First-principles data

Within PBEsol, Pt incorporated on the Li sublattice (next to 1 As, 3 Li and 2 Sb) in ordered CsLi$_{2}$As$_{0.5}$Sb$_{0.5}$ [No. 25] (sublattice concentration 1/16) (remark: doubtful) is found to have a total spin magnetic moment of the cell of 0.500 μB and a maximum site-projected spin moment of 0.120 μB.